| Crystal | Space group | System | Theory | Remark | Result |
|---|---|---|---|---|---|
| amorphous indium gallium zinc oxide with an atomic ratio of In:Ga:Zn = 1:2:1 | - | O atom (bonded to 1 In, 2 Ga and 1 Zn; 3.78 Å from the defect) at an O vacancy (charge 0; the missing O was bonded to 1 In, 1 Ga and 1 Zn; nearest metals Ga at 1.7 Å, In at 1.8 Å, Zn at 1.9 Å, Ga at 3.7 Å and In at 4.0 Å) | DFT (r2SCAN) | such values missed their lab check; a learned potential made the glass | ¹⁷O quadrupole coupling constant (C_Q) 3.96 MHz; asymmetry parameter η of the electric field gradient tensor 0.09 |
| SiO₂(101) surface (α-cristobalite) bearing 4.9 OH/nm² as single silanols | - | reaction O-Fe(C5H5)* + NH3 → O-Fe(NH2)* + CpH (co-reactant's ligand exchange; following O-H* + FeCp2 → O-Fe(C5H5)* + CpH; the grafted Fe is bonded to one O and one OH of the surface), surface cell area 1.63 nm² | transition-state theory on RPBE//r2SCAN+rVV10 | r2SCAN+rVV10 missed its lab check on barriers; a lower path may exist | log10 of the rate constant in s⁻¹ from the adsorbed state at 400 °C 3.3 |
| dissociation of adsorbed CH₃CH(CH₃)OH into adsorbed CH₃CH(CH₂)OH and H on Ru(0001) with 1.9 preadsorbed Cp ligands per nm² | - | 1.59 nm² surface supercell | harmonic transition-state theory on RPBE//rev-vdW-DF2 | may be too fast, as any rise to the separated fragments isn't counted; the reactant is unbound in this method, so this means little | log10(k_f/s⁻¹) at 200 °C 2.3; log10(k_f/s⁻¹) at 300 °C 4.0; log10(k_f/s⁻¹) at 400 °C 5.2 |
| cubic RuSi (ruthenium monosilicide) | Pm3̄m | Os incorporated on the Ru sublattice (Os_Ru), chemical potentials bounded by the elemental phases or spontaneous vacancy formation, competing compounds not considered | PBEsol on r2SCAN geometries | not checked against measurements | defect formation energy of dissolved Os, Ru-rich chemical potentials, bulk Os reference 0.11 eV; defect formation energy of dissolved Os, Si-rich chemical potentials, bulk Os reference -0.81 eV |
| product-side complex of the gas-phase protolysis Mo(N(CH₃)₂)4 + N₂H₄ = Mo(N(CH₃)₂)3(NH₂NH) + HN(CH₃)₂ | - | multiplicity: singlet | PBE0-D3(BJ)//ωB97X-D3(BJ) | not checked against measurements | enthalpy change from the free reactants at 298 K -37.3 kJ/mol |
| second transition state in the aqueous cleavage of the Si-O bond of SiF3-OH by H2PO4⁻ | - | 3 further explicit waters, etchant at 1 mol/L, associative path; at this point: H transfer | B3LYP-D4/C-PCM | - | interatomic distance r(Si-O) for the bond to the departing group 1.767 Å; imaginary-mode frequency ν_i (magnitude) 608 cm-1 |
| the reaction Si2H6* → SiH3SiH2* + H* on Si-terminated tetragonal MoSi2(112) precovered with 6.5 Br per nm² | - | 1.24 nm² cell | harmonic transition-state theory on RPBE//rev-vdW-DF2 | the layer has a lower arrangement that the search missed; the surface itself rearranges | base-10 logarithm of the reaction probability per incident gas molecule at 300 °C, if not blocked by the layer -23.0 |
| Co(CH3C(O)CC(CH3)O)(acac)2 adsorbed on Co/Si-terminated CoSi2(110) | - | acac: acetylacetonate | r2SCAN+rVV10//rev-vdW-DF2 | the same calculation in rev-vdW-DF2 missed its lab check; some starts fell apart, so it may be short-lived | E_form using solid Co and CH₄, H₂O and H₂ gases as references 14.20 eV |
| gaseous CuC3F5O2 in the saturated vapor over solid Cu4(C3F5O2)4 (C3F5O2 has SMILES O=C([O-])C(F)(F)C(F)(F)F) | - | molecular crystal, P1̄, Z = 2 (primitive cell), ordered model of the disordered structure | r2SCAN-D4//rev-vdW-DF2 | the same calculation in rev-vdW-DF2 missed its lab check on differences between like compounds; melting and decomposition are ignored; this method overstates metal-organics' vapor pressures, on average over tenfold; the crystal's bond lengths may be wrong, to judge by measurements; a very soft mode may overstate the entropy and pressure | molar fraction at a saturation vapour pressure of 1 Torr 7.4e-15 |
| H-passivated Si(110) (initially one H per top-layer Si) with HCl added at a coverage of 0.8 nm⁻² | - | recoil ejection of SiCl from the surface, recoil group: whole SiCl, direction: outward normal, Si-Si bonds to surface: 3, depth of group's Si below highest atom: 2.59 Å, cell: 1.25 nm², temperature: 0 K | r2SCAN molecular dynamics | this method missed its lab check on differences between elements' cohesive energies; the threshold for a recoil of one of its atoms alone could be quite different | threshold energy for recoil ejection 10.3 eV; threshold recoil energy / frozen-atom removal energy 1.55 |
| amorphous indium gallium zinc oxide with an atomic ratio of In:Ga:Zn = 1:4:1 | - | Ga atom (with a share of the trapped electrons; neighbours O at 1.93, 1.97, 2.05 and 2.09 Å; nearest metal Ga at 2.54 Å; 1.73 Å from the defect) at an O vacancy (charge 0; the missing O was bonded to 2 Ga; nearest metals Ga at 1.7 Å, Ga at 1.7 Å, Zn at 2.7 Å, Ga at 2.9 Å and Zn at 3.1 Å) | LAK on r2SCAN geometries | such values missed their lab check; a learned potential made the glass | C_Q(⁷¹Ga) -20.5 MHz; asymmetry parameter η of the electric field gradient tensor 0.14 |
| monoclinic HfO2 | P21/c | Ca on Hf's site next to W on Hf's site, charge -2, spin 1, about C1 symmetry, nucleus: Hf with 7 O at 2.06 to 2.25 Å, 3.41 Å from the atom with the most spin | PBEsol on HSE06 geometries | hardly checked against measurements for such a metal; the isotropic part lacks core polarization | ¹⁷⁷Hf Fermi contact hyperfine interaction 9.20 MHz; ¹⁷⁷Hf dipolar HFC A_dip (A∥ = A_iso + 2A_dip) -0.25 MHz |